Within r²SCAN, LiO4RbZn3 (Cm) is found to have a volume of 13 Å³ per atom.
Within r²SCAN, Li5ReO5 (C2/m) is found to have a shear modulus of 69 GPa and a Young's modulus of 172 GPa.
Within r2SCAN+rVV10, cubic perovskite CsF3Pb is found to have a bulk modulus of 49 GPa.
Cu4HfSe4 (P-43m) was studied in r²SCAN, where its density equals 6.69 g/cm³, its energy above competing phases equals 53 meV/atom and its cohesive energy equals 4.13 eV/atom.
Within r²SCAN, the (114) surface of Ca3Ni4Si4 (Immm) (no spin) is found to have a surface energy of 1.2 J/m².
Within r²SCAN, Nd3AlTe6 (Cmc21) is found to have an electron-phonon coupling λ with 0.1 electrons per atom in r2SCAN of 0.36, a logarithmic mean energy of the phonons that couple with 0.1 electrons per atom in r2SCAN of 9.3 meV, a superconducting temperature by anisotropic theory with 0.1 electrons per atom in r2SCAN of 0.2 K and a superconducting temperature with 0.1 electrons per atom in r2SCAN of 0.2 K.
Within Boltzmann equation in r2SCAN, with Si's mass set to 69.7, SiTeY2 (R-3m) (temperature: 300, mass of: Si, mass: 69.7) is found to have a mean width of the phonons, as a share of their frequency, at 300 K by the Boltzmann equation in r2SCAN, with one element's mass changed of 0.47 %, a share of the lattice thermal conductivity that is tunnelling between modes at 300 K by the Boltzmann equation in r2SCAN, with one element's mass changed of 0.61 %, a share of the heat-carrying phonons' scattering that is by four-phonon collisions at 300 K by the Boltzmann equation in r2SCAN, with one element's mass changed of 11.9 % and a free path beyond which half of the heat is carried at 300 K by the Boltzmann equation in r2SCAN, with one element's mass changed of 34.0 nm.
N5Ti6 (C2/m) (compare: elements) was studied in GGA-PBEsol, where its volume in PBEsol equals 10.12 Å³ per atom and its formation energy in PBEsol equals -1.853 eV per atom.